{"compound": "La2GeSiO7", "space_group": "Cm, #8", "method": "WC", "average electron effective mass [m0]": 0.55}
{"compound": "spinel cadmium indate", "method": "r2SCAN meta-GGA", "average electron effective mass [m0]": 0.18}
{"compound": "wurtzite silicon carbide", "system": "-1.5% uniaxial strain along [0001], other dimensions held", "method": "DFT (PBEsol)", "average electron effective mass [m0]": 0.35, "measured": "unstrained SiC (α, wurtzite, P63mc): electron mass 0.6 m_e"}
{"compound": "cesium hexafluoroarsenate (CsAsF6)", "space_group": "R-3, #148", "system": "on the lattice of CsSbF6", "method": "r2SCAN meta-GGA", "average electron effective mass [m0]": 0.90}
{"compound": "β-lithium gallate", "system": "-1% uniaxial strain along [010]", "method": "DFT (PBEsol)", "average electron effective mass [m0]": 0.40}
{"compound": "tungsten disulfide (WS2)", "space_group": "P6_3/mmc, #194", "system": "+3.6% biaxial strain in the (0001) plane", "method": "MS2", "average electron effective mass [m0]": 0.42}
{"compound": "calcite-type zinc carbonate", "system": "+1% biaxial strain in the (0001) plane", "method": "GLLB-SC", "average electron effective mass [m0]": 0.70}
{"compound": "ZnSnO3", "space_group": "R3c", "system": "+2% biaxial strain in the (0001) plane", "method": "DFT (PBE)", "average electron effective mass [m0]": 0.16}
{"compound": "lithium gallium selenide (LiGaSe2)", "space_group": "Ima2, #46", "method": "revPBE+D3(BJ)", "average electron effective mass [m0]": 0.14}
{"compound": "Si2O3H2", "space_group": "R-3, #148", "system": "+2.4% uniaxial strain along [0001]", "method": "r²SCAN+D3(BJ)", "average electron effective mass [m0]": 1.44}
{"compound": "MoSeTe", "space_group": "P63mc", "method": "DFT-LDA", "average electron effective mass [m0]": 0.49}
{"compound": "PbZrBa2O6", "space_group": "Fm-3m, #225", "method": "DFT (PBEsol)", "average electron effective mass [m0]": 0.35}
{"compound": "VTaK2O6", "space_group": "Fm-3m, #225", "method": "DFT (PBEsol)", "remark": "doubtful", "average electron effective mass [m0]": 0.40}
{"compound": "Sr2BN2Br", "space_group": "R-3m, #166", "method": "DFT (PBE)", "average electron effective mass [m0]": 0.38}
{"compound": "NaLiAl2Se4", "space_group": "C2221", "method": "DFT (PBE)", "average electron effective mass [m0]": 0.26}
{"compound": "Cs2PbO3", "space_group": "Cmc21", "system": "at 2 GPa", "method": "TPSS", "average electron effective mass [m0]": 0.49}